DFT-HSE06 run on Y2SiSe(11-20) surface (R-3m, rhombohedral), 12.1 Å slab (remark: doubtful: it includes the strain energy of another functional's geometry) finished: specific surface energy = 1.3 J/m^2